Computed values

- ScSe (P63/mmc), neutral O interstitial, 36-atom cell, Sc-rich: DFT-PBEsol E_form -2.80 eV
- YPtPdIn (#186), neutral vacant palladium site (Va_Pd), relative to the pure elements, supercell of 32 atoms: DFT (r2SCAN) E_form 1.47 eV
- Nb9NiPt17 (#44): DFT (r2SCAN) average DOS within approximately ±0.4 eV of the Fermi level 0.545 states/eV per atom
- Pt13Ag3 (#38): hybrid DFT (HSE06) average DOS within approximately ±0.4 eV of the Fermi level 0.854 states/eV per atom
- Rb2N3I (P4/mbm), Ge substituting for N (5-fold site), 1 in 12: r2SCAN0 (remark: doubtful) calculated maximum gap around the Fermi energy 1.948 eV
- Pt8Al, (100) surface slab, parent-cubic {110} orientation, with a thickness of about 8 Å: hybrid DFT (HSE06) workfunction 5.22 eV
- Ba4N2HBr (#166), neutral vacant barium site (Va_Ba) (3-fold site), cell size N_atoms = 32: GW (G0W0@r2SCAN) (remark: doubtful) calculated maximum gap around the Fermi energy 1.097 eV, calculated energy of the lowest unoccupied state relative to the highest occupied state 1.097 eV
- PdIn4 (P4/nbm), (101) surface, 6.4 Å film: DFT-PBEsol average DOS within approximately ±0.2 eV of the Fermi level 0.472 states/eV per atom
- HfZr4C5 (#12): hybrid DFT (HSE06) average DOS within approximately ±0.4 eV of the Fermi level 0.108 states/eV per atom
- MgTi2Mo(110) slab (#123), 11.4 Å thick layer: DFT (LDA) (remark: doubtful: it includes the strain energy of another functional's geometry) surface energy 1.93 J/m2
- Pd4CuIn (#12), zinc at the palladium position (Zn_Pd) (next to 2 Cu, 3 In and 7 Pd), 1/24 substitution: hybrid DFT (HSE06) substitutional energy -0.47 eV
- Y4ScS4 (I4/m), (110) surface, 11.9 Å film: TASK average DOS within approximately ±0.2 eV of the Fermi level 0.608 states/eV per atom
- Ti3Rh2Pt2 (#12), iron at the platinum position (Fe_Pt), 1/8 substitution: BEEF-vdW average DOS within approximately ±0.4 eV of the Fermi level 0.824 states/eV per atom
- gamma2-Mn5Al8 (R3m), Mg substituting for Mn (next to 6 Al and 6 Mn), 1 in 10: r2SCAN+rVV10 average DOS within approximately ±0.4 eV of the Fermi level 0.492 states/eV per atom, spin polarization near E_F -25.08 %, highest spin magnetic moment among all atomic sites 3.349 μB
- wurtz-stannite Ag2ZnSiS4: PET-OMat-S+D3(BJ) (machine-learned potential) isotropic shear modulus μ (Hill approximation) 20.43 GPa, Young's modulus (Voigt–Reuss–Hill average) 55.61 GPa, maximum zone-centre phonon frequency ω_max of the modelled cell 527.1 cm^-1, Voigt-Reuss-Hill Poisson ratio ν_VRH 0.361, polycrystalline P-wave velocity 4.593 km s⁻¹, v_t (polycrystal) 2.141 km s⁻¹
- CoCuAl (F-43m), Cd substituting for Cu, 1 in 16: DFT (r2SCAN) average DOS within approximately ±0.4 eV of the Fermi level 0.503 states/eV per atom, spin polarization near E_F -25.25 %, total magnetization of the cell 28.41 μB, highest spin magnetic moment among all atomic sites 1.849 μB
- NbW4Mo2(100) slab (#42), 7.9 Å thick layer: DFT (r2SCAN) average DOS within approximately ±0.2 eV of the Fermi level 0.818 states/eV per atom
- La4RhGa3 (#25), scandium at the lanthanum position (Sc_La) (next to 7 Ga), 1/16 substitution: DFT (r2SCAN) length of lattice vector a 4.257 Å, lattice parameter b 4.475 Å, c 11.00 Å, average distance from the impurity site to the 7 nearest atoms 3.068 Å, relative change in volume per atom -1.974 %
- WAl5 (#182), arsenic at the aluminum position (As_Al) (site 2 of 3), 1/40 substitution: N12 (remark: doubtful: it includes the strain energy of another functional's geometry) substitutional energy 0.48 eV
- W3CrB4 (Imm2), (100) surface, 7.7 Å film: PET-OMat-S (machine-learned potential) surface energy 3.46 J/m2
- lisiguangite (CuPtBiS3), (001) surface, 6.2 Å thick layer: HISS (remark: doubtful: it includes the strain energy of another functional's geometry) surface energy 0.28 J/m2
- Sc2IrAl(110) slab (#123), 11.6 Å thick layer: DFT (LDA) (remark: doubtful: it includes the strain energy of another functional's geometry) surface energy 1.64 J/m2
- Zr4GeSi (P4/mcc): DFT-PBEsol (remark: without LO-TO splitting) highest phonon wavenumber at q = 0 (without LO–TO splitting) 334 cm^-1
- SrPd2Au4(100) slab (#139), 10.4 Å thick layer: DFT (r2SCAN) calculated E_gap 0.00 eV
- Sb4O7 (#2): TPSS electron effective mass m* 0.86 mₑ
- CaAu2AgZn2 (#164), mercury at the zinc position (Hg_Zn), 1/12 substitution: DFT-PBEsol average DOS within approximately ±0.4 eV of the Fermi level 0.353 states/eV per atom
- 1T-niobium diselenide (#164), scandium at the niobium position (Sc_Nb), Sc doping level: 11.1%: HSE06+D3(BJ) average DOS within approximately ±0.4 eV of the Fermi level 0.391 states/eV per atom
- scheelite-type strontium molybdate, cerium at the molybdenum position (Ce_Mo), 1/4 substitution: DFT-PBEsol substitutional energy 2.25 eV
- TaWAu, (100) surface slab, film thickness ~8 Å: hybrid DFT (HSE06) workfunction 4.19 eV
- CdAs2 (cadmium diarsenide) (#33), neutral vacant arsenic site (Va_As) (site 2 of 2), 24-atom host supercell, Cd-rich regime: PET-OMAD-S (machine-learned potential) E_form 1.67 eV
- Ba4Sr2Ca3 (#12): DFT-PBEsol lowest Γ-point phonon frequency excluding acoustic modes (imaginary reported as negative) 20.02 cm^-1
- LiBaP (#194), neutral vacant lithium site (Va_Li), relative to the pure elements, supercell of 24 atoms: DFT-PBEsol E_form 1.66 eV